Calculated properties

formula & symmetry & case & experiment & functional & remark & valence band maximum below the vacuum level [eV] \\
\hline
AgNO$_2$ & Imm2 & free-standing 2D crystal, 1L & - & r2SCAN+D4 & - & 6.48 \\
SO$_6$I$_2$ & C2/c & free-standing 2D crystal, 1L & - & r2SCAN+D4 & - & 7.73 \\
CdP2 & Pna21 & (010) surface, 11.0 Å film & - & r2SCAN+D4 & - & 4.93 \\
(0 1 0) Ag$_2$S surface & Cmcm & 13.9-Å-thick slab & - & r²SCAN & - & 6.09 \\
(0 1 0) SnGeS$_2$ surface & Cm & 3.9-Å-thick slab & - & PBEsol & - & 4.90 \\
(0 1 0) Bi$_4$AsTe$_4$I surface & C2/m & 8.7-Å-thick slab & - & PBE & - & 4.91 \\
Mo2S3Te & Cm & sheet, 2 layers & - & rev-vdW-DF2 & doubtful & 5.89 \\
(1 1 0) zincblende InP surface & - & 12.5-Å-thick slab & ionisation energy 5.69 eV ((110) face, photothreshold) & HSE06@PBE & - & 5.58 \\
GeS & - & free-standing 2D crystal & - & r²SCAN & - & 5.36 \\
ZnSn3O4 & I4mm & sheet, 3 layers & - & LDA & doubtful & 5.11 \\
(11-20) 2H-AlP surface & - & 11.6-Å-thick slab & - & HSE06@PBE & - & 6.24 \\
(0 1 0) TiSiN$_2$O surface & Cc & 5.8-Å-thick slab & - & PBEsol & - & 5.26 \\
(11-20) rosiaite-type SrSb$_2$O$_6$ surface & - & 10.7-Å-thick slab & - & PBE & - & 7.11 \\
monoclinic HfO2 & P21/c & (001) surface, 5.2 Å film & - & PBE & - & 7.06 \\
AuI & P4$_2$/ncm & free-standing 2D crystal, 3-layer slab & - & rVV10 & - & 4.89 \\
(11-20) PbCdS$_2$ surface & R-3m & 4.0-Å-thick slab & - & PBEsol & - & 5.14 \\